First-principles data

Formula & Symmetry & Case & Theory & E$_{f}$ [eV] \\
\hline
Zn3SbI3 & Pm & neutral Zn-on-Sb antisite, 28-atom cell, from the pure elements & DFT-r2SCAN & 2.45 \\